1. Al₂InSb₃ (space group I4̄m2, no. 119): HSE06@PBE calculated minimum direct band gap 1.630 eV
2. SnZrHf₂O₈ (space group I4̄2m, no. 121): r2SCAN calculated minimum direct band gap 4.549 eV
3. PbLi₂O₂ (space group C2/c, no. 15): HSE03 calculated minimum direct band gap 3.409 eV
4. GeSi₃ (space group R3̄m, no. 166): HSE06 calculated minimum direct band gap 0.974 eV
5. ZnPbSeTe (space group R3m, no. 160), using the PbSnSeTe cell parameters: PBE calculated minimum direct band gap 0.770 eV
6. WGeSiO₆ (space group P2, no. 3), at p = 9 GPa: rev-vdW-DF2 calculated minimum direct band gap 2.483 eV
7. SnSi₃ (space group P4̄m2, no. 115), (001) biaxial strain, ε = -1.5%: PBE0 calculated minimum direct band gap 1.865 eV
8. Li4PbSe2I2 (space group P4/mmm), +3.6% uniaxial strain along [100], other dimensions held: mBJ calculated minimum direct band gap 1.342 eV
9. AlScYN₃ (space group P3m1, no. 156): PBE calculated minimum direct band gap 1.545 eV
10. Si₂O₃H₂ (space group R3̄, no. 148), uniaxial strain ε = +1.2% along [0001]: HSE06@PBE calculated minimum direct band gap 8.279 eV
11. Zr₂HfBa₃O₉ (space group Cmmm, no. 65), using the Ba₃HfTi₂O₉ cell parameters: PBE calculated minimum direct band gap 3.573 eV
12. GaBP₂ (space group P4̄m2, no. 115): HSE06@PBE calculated minimum direct band gap 1.462 eV
13. 2H-cuprous aluminate (space group P6₃/mmc, no. 194), (0001) biaxial strain, ε = -3.6%: PBEsol calculated minimum direct band gap 2.405 eV
14. AgTaO₃ (silver tantalate) (space group R3̄c, no. 167): PBE calculated minimum direct band gap 2.045 eV
15. Al₂SrTe₄ (space group I422, no. 97): HSE06@PBE calculated minimum direct band gap 2.227 eV
16. AlSc₂YN₄ (space group Cm, no. 8), (100) biaxial strain, ε = -0.75%: r2SCAN calculated minimum direct band gap 1.710 eV